DFT results

hexagonal lanthanum oxide, yttrium atom occupying a lanthanum lattice site next to a silicon atom occupying a lanthanum lattice site, charge 0, spin 1/2, about Cs symmetry, nucleus: La with 7 O at 2.35 to 2.76 Å, 3.98 Å from the atom with the most spin, mean of 2 alike / PBEsol on HSE06 geometries (remark: this charge is never the stable one; the isotropic part lacks core polarization) / isotropic ¹³⁹La hyperfine coupling a: 26.9 MHz / axial ¹³⁹La hyperfine coupling b (A∥ = a + 2b): -0.45 MHz
HZO (HfZrO4) (Pc), missing oxygen atom next to a lanthanum atom occupying a hafnium lattice site, polar orthorhombic phase, Hf and Zr in alternate (001) planes, charge -2, spin 1/2, on the O site with 2 Hf and 1 Zr at a mean 2.11 Å, about C1 symmetry, nucleus: La with 7 O at 2.33 to 2.89 Å, part of the defect, 3.53 Å from the atom with the most spin / r2SCAN on HSE06 geometries (remark: hardly checked against measurements for such a metal; the isotropic part lacks core polarization) / isotropic ¹³⁹La hyperfine coupling a: -12.0 MHz / axial ¹³⁹La hyperfine coupling b (A∥ = a + 2b): 6.25 MHz